Computed values

Calculations on one Mg atom on free-standing monolayer 1H-WSe2 with two neighbouring Se vacancies in the upper face (where it lands from below) with r2SCAN+rVV10 yield a QTAIM charge of Mg of 1.02 e, a local magnetic moment on the Mg atom from Hirshfeld partitioning of 0.68 μB, a total magnetization of 0.0 μB and a minimum Mg–Se distance of 2.68 Å.
With r2SCAN meta-GGA, we obtain for an additional magnesium atom in the amorphous Zn2SiO4 matrix (charge 0, mean over cells' lowest sites) (remark: a learned potential made the glass; charge or spin leaves the guest in some cells) a QTAIM charge of Mg of 1.77 e and a total magnetization of 0.0 μB.
With r2SCAN on r2SCAN+rVV10 geometries, we obtain for a surface Mg atom (bonded to 5 O, and to N of the adsorbate; 0.1 Å above the adsorbate-free surface's top heavy atom; one of 2 alike) beside intact adsorbed SiMe2(NMe2)2 on clean MgO(100) (coverage 0.71 per nm²) a Bader effective charge of magnesium in the ground state of 1.68 e and a Bader charge of Mg with the core hole (hole charge included) of 2.26 e.
With r2SCAN meta-GGA, we obtain for Mg on Al's site next to Zr on Al's site in alpha-Al2O3 (R-3c) (charge 0, atom: Mg with 6 O at 1.90 to 2.13 Å, part of the defect) a ground-state partial charge on magnesium from Bader analysis of 1.66 e.
With r2SCAN meta-GGA, we obtain for an additional magnesium atom in the amorphous Y2O3 matrix (charge +2, mean over cells' lowest sites) (remark: a learned potential made the glass) a QTAIM charge of Mg of 1.73 e and a total magnetization of 0.0 μB.
With r2SCAN meta-GGA, we obtain for the complex formed by O-site F and Zr-site Mg (F_O–Mg_Zr) in monoclinic zirconium(IV) oxide (P21/c) (charge -1, on the O site with 3 Zr at 2.05 to 2.16 Å, atom: Mg with 6 O at 2.02 to 2.51 Å and 1 F at 2.17 Å, part of the defect) a ground-state partial charge on magnesium from Bader analysis of 1.72 e.